formula, symmetry, functional, result
Ba3Y2MoO9, P-3m1, DFT (r2SCAN), electron density of states mass 4.7 m_e; effective density of conduction states at 300 K 2.5e+20 per cm³; distance to the next conduction band 0.07 eV; hole mass 2.1 m_e; hole density of states mass 2.4 m_e; effective density of valence states at 300 K 9.5e+19 per cm³
Er3GaS6, Cmc21, DFT (r2SCAN), electron density of states mass 2.5 m_e; effective density of conduction states at 300 K 9.7e+19 per cm³; distance to the next conduction band 0.00 eV; hole mass 0.77 m_e; hole density of states mass 1.8 m_e; effective density of valence states at 300 K 6e+19 per cm³
Tl6MoO12, R-3, DFT (r2SCAN), electron density of states mass 0.19 m_e; effective density of conduction states at 300 K 2e+18 per cm³; distance to the next conduction band 1.99 eV; hole mass 6.4 m_e; hole density of states mass 12 m_e; effective density of valence states at 300 K 1.1e+21 per cm³
barium pyroborate (Ba2B2O5), P21/c, DFT (r2SCAN), electron density of states mass 0.57 m_e; effective density of conduction states at 300 K 1.1e+19 per cm³; distance to the next conduction band 0.54 eV; hole mass 10 m_e; hole density of states mass 12 m_e; effective density of valence states at 300 K 1e+21 per cm³
C11H11ClFeSi, Cc, r2SCAN+rVV10, electron density of states mass 10 m_e; effective density of conduction states at 300 K 8.3e+20 per cm³; distance to the next conduction band 0.00 eV; hole density of states mass 33 m_e; effective density of valence states at 300 K 4.6e+21 per cm³; distance to the next valence band 0.00 eV
C18H16N2O, P-1, r2SCAN+rVV10, electron density of states mass 3.4 m_e; effective density of conduction states at 300 K 1.6e+20 per cm³; distance to the next conduction band 0.22 eV; hole mass 7.1 m_e; hole density of states mass 5.3 m_e; effective density of valence states at 300 K 3e+20 per cm³
Ba3Ga2ZrO8, P-3m1, DFT (r2SCAN), electron density of states mass 0.73 m_e; effective density of conduction states at 300 K 1.6e+19 per cm³; distance to the next conduction band 0.04 eV; hole mass 5.2 m_e; hole density of states mass 7.3 m_e; effective density of valence states at 300 K 5e+20 per cm³
BaMo2O4(PO4)2, P21/c, DFT (r2SCAN), electron density of states mass 14 m_e; effective density of conduction states at 300 K 1.2e+21 per cm³; distance to the next conduction band 0.00 eV; hole mass 9.6 m_e; hole density of states mass 14 m_e; effective density of valence states at 300 K 1.3e+21 per cm³
RbLiOs2O8, C2/m, DFT (r2SCAN), electron density of states mass 4.7 m_e; effective density of conduction states at 300 K 2.6e+20 per cm³; distance to the next conduction band of its spin 0.08 eV; hole mass 40 m_e; hole density of states mass 16 m_e; effective density of valence states at 300 K 1.6e+21 per cm³
Mo4O11, P1, r2SCAN+U, electron density of states mass 2.7 m_e; effective density of conduction states at 300 K 1.1e+20 per cm³; distance to the next conduction band of its spin 0.20 eV; hole mass 1.4 m_e; hole density of states mass 3.0 m_e; effective density of valence states at 300 K 1.3e+20 per cm³
alpha′-Ca(BH4)2, I-42d, DFT (r2SCAN), electron density of states mass 1.4 m_e; effective density of conduction states at 300 K 4.2e+19 per cm³; distance to the next conduction band 0.05 eV; hole mass 1.9 m_e; hole density of states mass 2.9 m_e; effective density of valence states at 300 K 1.2e+20 per cm³
BiMg2VO6, Pnma, DFT (r2SCAN), electron density of states mass 4.5 m_e; effective density of conduction states at 300 K 2.4e+20 per cm³; distance to the next conduction band 0.00 eV; hole mass 4.2 m_e; hole density of states mass 9.3 m_e; effective density of valence states at 300 K 7.1e+20 per cm³
K2Y2US6, C2/m, r2SCAN+rVV10, electron density of states mass 14 m_e; effective density of conduction states at 300 K 1.3e+21 per cm³; distance to the next conduction band of its spin 0.19 eV; hole density of states mass 23 m_e; effective density of valence states at 300 K 2.8e+21 per cm³; distance to the next valence band of its spin 0.01 eV
K3H2At3, P-1, r2SCAN+rVV10, electron density of states mass 0.47 m_e; effective density of conduction states at 300 K 8e+18 per cm³; distance to the next conduction band 0.88 eV; hole mass 2.1 m_e; hole density of states mass 2.8 m_e; effective density of valence states at 300 K 1.2e+20 per cm³
Na2PuF6, Immm, DFT (r2SCAN), electron density of states mass 13 m_e; effective density of conduction states at 300 K 1.2e+21 per cm³; distance to the next conduction band of its spin 0.30 eV; distance to the conduction bottom of the other spin 0.93 eV; hole mass 9.6 m_e; hole density of states mass 9.0 m_e
tantalum oxytribromide (TaOBr3), C2/m, r2SCAN+rVV10, electron density of states mass 5.3 m_e; effective density of conduction states at 300 K 3.1e+20 per cm³; distance to the next conduction band 0.00 eV; hole mass 1.8 m_e; hole density of states mass 3.7 m_e; effective density of valence states at 300 K 1.8e+20 per cm³
BaS6, Pbca, r2SCAN+rVV10, electron density of states mass 1.1 m_e; effective density of conduction states at 300 K 3.1e+19 per cm³; distance to the next conduction band 0.00 eV; hole mass 3.1 m_e; hole density of states mass 5.3 m_e; effective density of valence states at 300 K 3.1e+20 per cm³
RbK2Mg2Cl7, I4/mmm, r2SCAN+rVV10, electron density of states mass 0.44 m_e; effective density of conduction states at 300 K 7.4e+18 per cm³; distance to the next conduction band 0.50 eV; hole mass 3.7 m_e; hole density of states mass 5.1 m_e; effective density of valence states at 300 K 2.9e+20 per cm³
CaHgP2O7, P-1, DFT (r2SCAN), electron density of states mass 0.64 m_e; effective density of conduction states at 300 K 1.3e+19 per cm³; distance to the next conduction band 1.43 eV; hole mass 3.4 m_e; hole density of states mass 4.9 m_e; effective density of valence states at 300 K 2.7e+20 per cm³
PbGa2PaBr8, P2/m, r2SCAN+rVV10, electron density of states mass 5.5 m_e; effective density of conduction states at 300 K 3.3e+20 per cm³; distance to the next conduction band of its spin 0.00 eV; distance to the conduction bottom of the other spin 0.36 eV; hole density of states mass 18 m_e; effective density of valence states at 300 K 1.9e+21 per cm³
Pa2ICl8, C2/m, r2SCAN+rVV10, electron density of states mass 6.5 m_e; effective density of conduction states at 300 K 4.1e+20 per cm³; distance to the next conduction band of its spin 0.12 eV; distance to the conduction bottom of the other spin 0.42 eV; hole mass 23 m_e; hole density of states mass 11 m_e
KVBrCl4, C2/m, r2SCAN+U+rVV10, electron density of states mass 4.0 m_e; effective density of conduction states at 300 K 2e+20 per cm³; distance to the next conduction band of its spin 0.11 eV; distance to the conduction bottom of the other spin 0.80 eV; hole mass 4.7 m_e; hole density of states mass 4.3 m_e
Bi3O4Cl, C2/c, DFT (r2SCAN), electron density of states mass 0.38 m_e; effective density of conduction states at 300 K 5.8e+18 per cm³; distance to the next conduction band 0.57 eV; hole mass 4.8 m_e; hole density of states mass 5.9 m_e; effective density of valence states at 300 K 3.6e+20 per cm³
BaSr2WO6, P21/c, DFT (r2SCAN), electron density of states mass 0.97 m_e; effective density of conduction states at 300 K 2.4e+19 per cm³; distance to the next conduction band 0.21 eV; hole mass 4.8 m_e; hole density of states mass 7.4 m_e; effective density of valence states at 300 K 5e+20 per cm³